{"compound": "MoP", "space_group": "P-6m2", "system": "In-for-Mo substitution", "method": "RPBE on r²SCAN geometries", "remark": "not checked against measurements", "defect formation energy of dissolved In, chemical potentials fixed by bulk In and bulk Mo [eV]": 4.16}
{"compound": "amorphous In-Ga-Zn oxide (In:Ga:Zn = 2:3:1)", "system": "Ga atom (bonded to 5 O at 1.85 to 2.14 Å), defect-free, quenched sample 3", "method": "r²SCAN", "remark": "such values missed their lab check; a learned potential made the glass", "⁷¹Ga QCC (C_Q) [MHz]": -14.6, "electric field gradient asymmetry parameter": 0.70}
{"compound": "CHCHC adsorbed on Al-terminated NiAl(100)", "method": "rev-vdW-DF2", "remark": "this method missed its lab check", "formation energy ΔEf with respect to gaseous CH₄ and H₂ [eV]": 3.27}
{"compound": "oxygen vacancy (V_O) in the vicinity of the SiO₂/GaN(1-100) interface", "system": "0.7 Å into the amorphous SiO2 from interface 1, total charge 0, reaction: the O vacancy + H2 → 2 H on its cations", "method": "r²SCAN+rVV10", "remark": "one path at one site in one model; an end point may not be fully relaxed; more than one step, with one saddle converged; not checked against measurements", "forward barrier height [eV]": 1.68}
{"compound": "NbB2", "space_group": "P6/mmm", "system": "Ge migration by the vacancy mechanism, on Nb's site, paired with a vacancy of Nb", "method": "optB86b-vdW on r²SCAN geometries", "remark": "not checked against measurements", "vacancy–solute binding energy, positive for attraction [eV]": 0.13}
{"compound": "BAs (F-43m) at 6.25% Zn occupancy of the B site (2.3×10²¹ Zn atoms per cm³)", "system": "periodic neutral impurities, r2SCAN lattice of the undoped host, spin-orbit coupling neglected", "method": "r²SCAN", "remark": "not checked against measurements; the Fermi level is uncertain", "hole Fermi energy measured down from the top of the valence band [eV]": 0.522, "conduction band edge energy measured from the Fermi level [eV]": 1.658}
{"compound": "amorphous In-Zn oxide (In:Zn = 2:1)", "system": "In atom (with a share of the trapped electrons; neighbours O at 2.20, 2.26, 2.30 and 2.53 Å; nearest metal Zn at 2.80 Å; 2.45 Å from the defect) at interstitial H (charge -1; as a hydroxyl; nearest metals In at 2.4 Å, In at 2.7 Å, In at 2.7 Å, In at 2.8 Å and Zn at 2.8 Å)", "method": "r²SCAN", "remark": "such values missed their lab check, which had only other elements; a learned potential made the glass; the structure isn't a minimum in HSE06; it may ionize in a larger cell; metals trap two of the electrons, and in HSE06 such forms are almost never as stable as charge +1", "¹¹⁵In nuclear quadrupole coupling constant (C_Q) [MHz]": -322, "electric field gradient asymmetry parameter": 0.58}
{"compound": "amorphous Ga-Zn oxide (Ga:Zn = 1:5)", "system": "O atom (bonded to 1 Ga and 3 Zn; 3.11 Å from the defect) at an O vacancy holding one H (charge +1; as H on metal; the missing O was bonded to 1 Ga and 3 Zn; nearest metals Zn at 1.7 Å, Zn at 2.1 Å, Zn at 2.2 Å, Ga at 3.0 Å and Zn at 3.4 Å)", "method": "r²SCAN", "remark": "such values missed their lab check; a learned potential made the glass", "¹⁷O quadrupole coupling constant (C_Q) [MHz]": 2.20, "electric field gradient asymmetry parameter": 0.34}
{"compound": "ScF₃(100) at its fivefold site", "system": "reaction Sc(dmae)* + F* + Hdmae(g) → Sc(dmae)2* + HF(g) (dmae = 2-dimethylaminoethoxide) at a top Sc atom (originally bonded to 5 F), 1.62 nm² surface cell", "method": "RPBE//r²SCAN+rVV10", "remark": "not checked against measurements; a state may be metastable; includes a rearrangement of the surface", "ΔE_uptake of the ligand [eV]": 0.63}
{"compound": "Si₂N₂O", "space_group": "Cmc2₁", "system": "Co-for-Si substitution, charge -1, spin 2, about C1 symmetry, nucleus: N with 2 Si at 1.68 Å and 1 Co at 1.88 Å, 1.88 Å from the atom with the most spin, mean of 2 alike", "method": "PBEsol on HSE06 geometries", "isotropic hyperfine parameter A_iso of ¹⁴N [MHz]": 7.39, "axial part b of the ¹⁴N hyperfine interaction (A∥ = a_iso + 2b) [MHz]": -1.35, "e²Qq/h (¹⁴N) [MHz]": -1.11, "spin density integrated over the atom's Voronoi cell [electrons]": 0.224}
{"compound": "gaseous RhCp(NMe3)", "system": "name: (cyclopentadienyl)(trimethylamine)rhodium", "method": "G0W0@ωB97X-D3(BJ)//ωB97X-D3(BJ)", "remark": "not checked against measurements", "EB of occupied level 19 (numbered from the HOMO, degenerate levels grouped) [eV]": 16.6, "EB of occupied level 20 (numbered from the HOMO, degenerate levels grouped) [eV]": 16.8, "EB of occupied level 21 (numbered from the HOMO, degenerate levels grouped) [eV]": 17.2, "EB of occupied level 22 (numbered from the HOMO, degenerate levels grouped) [eV]": 20.5, "EB of occupied level 23 (numbered from the HOMO, degenerate levels grouped) [eV]": 21.6, "EB of occupied level 24 (numbered from the HOMO, degenerate levels grouped) [eV]": 23.5}
{"compound": "clean Si₀.₅Ge₀.₅(100)-p(2×2) with asymmetric dimers after uptake of 6.5 Cl/nm²", "system": "1.23 nm² surface cell", "method": "r²SCAN+rVV10", "remark": "one random arrangement of the alloy", "initial-state mean Bader charge of the surface silicon atoms that go on to bond 1 added Cl [e]": 0.03, "⟨q_Bader⟩ after modification, surface Si coordinated by 1 added Cl [e]": 0.94, "mean bond distance ⟨r⟩ before surface treatment for the surviving backbonds to Ge and Si of a surface Si atom to which the treatment attaches 1 Cl [Å]": 2.382, "modified-surface average length of uncleaved back bonds to germanium and silicon, for surface silicon bound to 1 of the introduced chlorine atoms [Å]": 2.402}
{"compound": "amorphous oxide with a metal composition of In:Ga:Zn = 2:1:2", "system": "O atom (bonded to 1 In, 1 Ga and 2 Zn; 2.61 Å from the defect) at an O vacancy holding one H (charge -1; as H on metal; the missing O was bonded to 2 In and 2 Zn; nearest metals In at 2.0 Å, Zn at 2.0 Å, In at 2.1 Å, Zn at 2.3 Å and Ga at 3.4 Å)", "method": "HSE06 on r²SCAN geometries", "remark": "such values missed their lab check; a learned potential made the glass; it may ionize in a larger cell; metals trap two of the electrons, and in HSE06 such forms are almost never as stable as charge +1", "¹⁷O quadrupole coupling constant (C_Q) [MHz]": -3.19}
{"compound": "a-InZnO (In:Zn = 1:5)", "system": "Zn atom (bonded to 4 O; 2.77 Å from the defect) at an O vacancy holding two H (charge +2; as one H on metal and a hydroxyl; the missing O was bonded to 4 Zn; nearest metals Zn at 1.9 Å, Zn at 2.0 Å, Zn at 2.2 Å, Zn at 2.4 Å and Zn at 2.7 Å)", "method": "r²SCAN", "remark": "not checked against measurements; a learned potential made the glass; without the cell's charged background, about 0.2 eV higher per unit of positive charge; with the core hole its sign may differ", "Zn 1s XPS binding energy shift (initial-state approximation) referenced to the mean of all Zn sites in the defect-free film [eV]": 0.05, "initial-state Zn 1s core-level shift (CLS) from the same atom's binding energy in the pristine structure [eV]": 0.00}
{"compound": "bare Cu(110) surface", "system": "reaction Ti(NMe2)4 → Ti(NMe2)3* + NMe2* (dissociative adsorption), 1.08 nm² surface cell", "method": "rev-vdW-DF2//r²SCAN+rVV10", "remark": "r2SCAN+rVV10 missed its lab check on barriers; a structure isn't fully relaxed; crowded by its periodic images", "ΔE‡ (from the adsorbed state) [eV]": 0.74, "apparent activation energy (TS relative to the separated reactants) [eV]": -0.83, "reverse activation energy [eV]": 0.60, "overall barrier height, largest energy difference between any state and a later, higher one [eV]": 0.74}
{"compound": "wurtzite AlN co-doped with Ca (8.33% of cation sites) and Hf (8.33% of cation sites)", "system": "(0001) film, +3% biaxial strain, Al₄₀Ca₄Hf₄N₄₈ SQS cell, homogeneous polarization switching via the h-BN-like structure", "method": "r²SCAN+rVV10", "remark": "not checked against measurements", "transition-state energy for polarization switching, relative to the initial polar state [meV per formula unit]": 179.5, "E_reversed − E_initial (dopants fixed in place) [meV per formula unit]": 10.1, "spontaneous polarization Ps (half the switched charge along c) [μC cm⁻²]": 105.8}
{"compound": "dissociation of adsorbed SiBrI₃ into adsorbed SiI₃ and adsorbed Br on the Si-terminated (021) surface of C49-TiSi₂ (indexed with a < c < b)", "method": "harmonic transition-state theory on RPBE//rev-vdW-DF2", "remark": "a lower path, on which other bonds change too, may exist; further bonds break past the saddle; the reactant is unbound in this method, so this means little", "200 °C forward rate constant, log10(k/s⁻¹)": 6.5, "300 °C forward rate constant, log10(k/s⁻¹)": 7.6, "400 °C forward rate constant, log10(k/s⁻¹)": 8.4}
{"compound": "AlN", "system": "Zn–Zn complex (Zn_Al–Zn_Al), charge -1, spin 1/2, about Cs symmetry, nucleus: N with 4 Al at 1.88 to 1.90 Å, 2.95 Å from the atom with the most spin, mean of 2 alike", "method": "HSE", "isotropic hyperfine parameter A_iso of ¹⁴N [MHz]": 0.90, "axial part b of the ¹⁴N hyperfine interaction (A∥ = a_iso + 2b) [MHz]": 1.13, "e²Qq/h (¹⁴N) [MHz]": 0.11, "asymmetry parameter η": 0.41, "spin density integrated over the atom's Voronoi cell [electrons]": 0.018, "PAW-sphere s spin population of the atom [electrons]": 0.001}
{"compound": "α-quartz SiO2(0001) with 9.7 geminal silanols per nm², then modified (OH replaced by Cl: 6.3 per nm²)", "system": "recoil ejection of SiCl2 from the surface, kick along the outward normal to the group SiCl2 as a whole, which has 2 Si-O bonds to the surface and whose Si lies 3.86 Å below the highest atom, 1.44 nm² cell at 0 K, one trajectory after a recoil of 27.9 eV, the departing fragment being the kicked atoms with any ligands that hung on them, less any that have broken away", "method": "r²SCAN molecular dynamics", "sphere-integrated spin magnetization of the escaping fragment at 66.77 fs [μB]": 0.29, "sphere-integrated spin magnetization of the escaping fragment at 80.27 fs [μB]": 0.00}
{"compound": "amorphous oxide with a metal composition of In:Ga:Zn = 4:1:1", "system": "O atom (bonded to 4 In; 3.05 Å from the defect) at interstitial H (charge -1; as a hydroxyl; nearest metals Ga at 2.4 Å, In at 2.7 Å, In at 2.7 Å, In at 2.9 Å and In at 3.1 Å)", "method": "r²SCAN", "remark": "such values missed their lab check; a learned potential made the glass; metals trap two of the electrons, and in HSE06 such forms are almost never as stable as charge +1; includes a lasting rearrangement of the glass", "¹⁷O quadrupole coupling constant (C_Q) [MHz]": 3.17, "electric field gradient asymmetry parameter": 0.34}
{"compound": "pristine Ru(0001)", "system": "surface Ru atom (bonded to 9 Ru, and to O of the adsorbate; 0.1 Å above the adsorbate-free surface's top heavy atom; one of 2 alike) beside intact adsorbed (3-aminopropyl)triethoxysilane, adsorbed at a surface density of 0.63 × 10¹⁴ per cm²", "method": "RPBE ΔSCF on r²SCAN+rVV10 geometries", "remark": "its lab check passed, but had no case like this", "BE(Ru 3d5/2) relative to the Fermi edge with single-line experimental calibration [eV]": 279.75, "ruthenium 3d5/2 core-electron binding energy shift (ΔCEBE) from the same level in the substrate [eV]": -0.25}
{"compound": "IrSi", "space_group": "Pnma", "system": "Nb migration by the vacancy mechanism, on Ir's site, paired with a vacancy of Ir, axes b < a < c", "method": "optB86b-vdW on r²SCAN geometries", "remark": "not checked against measurements", "vacancy–solute binding energy, positive for attraction [eV]": 0.17}
{"compound": "a-InGaO (In:Ga = 2:1)", "system": "O atom (bonded to 2 In and 1 Ga; to 1 In and 2 Ga without the defect; 2.35 Å from the defect) at an O vacancy (charge +2; the missing O was bonded to 3 In and 1 Ga; nearest metals Ga at 1.8 Å, In at 2.1 Å, In at 2.1 Å, In at 2.6 Å and Ga at 3.8 Å)", "method": "r²SCAN", "remark": "not checked against measurements; a learned potential made the glass; includes a lasting rearrangement of the glass; without the cell's charged background, about 0.2 eV higher per unit of positive charge; with the core hole its sign may differ", "O 1s XPS binding energy shift (initial-state approximation) referenced to the mean of all O sites in the defect-free film [eV]": 0.21, "initial-state O 1s core-level shift (CLS) from the same atom's binding energy in the pristine structure [eV]": 0.51}
{"compound": "glassy GeS₂", "system": "one CO molecule, most favorable site in one cell, center to nearest glass atom 3.3 Å before insertion, shortest contact after insertion 3.17 Å for C–S", "method": "r²SCAN on r²SCAN+rVV10 geometries", "remark": "not checked against measurements; a learned potential made the glass", "insertion energy (from the gas phase, negative when bound) [eV]": -0.04}